Relaxed structures from a DFT study of the gas-phase protolysis Ni(CH2CHCH2)Cp + (CH3)2NNH2 → Ni(CH3N(CH3)NH)Cp + CH3CHCH2

They can include metastable forms and fragments. Learned potentials proposed many of the starting structures.

A free molecule (7 C, 12 H, 2 N and 1 Ni atoms, singlet), relaxed in ωB97X-D3(BJ):
22
pbc="F F F"
Ni -0.139 0.102 -0.5
C -0.794 -1.433 1.848
H -0.783 -2.485 2.182
H -1.799 -1.159 1.501
H -0.522 -0.781 2.69
N 0.161 -1.232 0.755
C 1.544 -1.53 1.141
H 2.179 -1.405 0.257
H 1.624 -2.567 1.508
H 1.859 -0.829 1.928
N -0.172 -1.754 -0.507
H -1.142 -2.064 -0.449
C -1.395 1.793 -0.961
H -2.455 1.862 -0.72
C -0.827 1.213 -2.133
H -1.383 0.782 -2.966
C 0.602 1.391 -2.091
H 1.304 1.076 -2.863
C 0.921 1.977 -0.854
H 1.919 2.218 -0.489
C -0.311 2.185 -0.133
H -0.392 2.639 0.856

A free molecule (7 C, 12 H, 2 N and 1 Ni atoms, triplet), relaxed in ωB97X-D3(BJ):
22
pbc="F F F"
Ni -0.563 0.313 -0.24
C 1.188 -1.366 1.75
H 0.945 -2.289 2.315
H 0.805 -0.499 2.307
H 2.283 -1.285 1.666
N 0.584 -1.385 0.425
C 1.106 -2.457 -0.416
H 0.629 -2.398 -1.403
H 0.891 -3.451 0.022
H 2.196 -2.346 -0.532
N -0.839 -1.338 0.445
H -1.25 -1.968 1.127
C -1.825 1.766 -1.32
H -2.747 1.493 -1.834
C -0.513 1.734 -1.883
H -0.26 1.457 -2.907
C 0.404 2.147 -0.876
H 1.486 2.224 -0.987
C -0.337 2.414 0.311
H 0.078 2.746 1.264
C -1.717 2.19 0.029
H -2.54 2.295 0.736
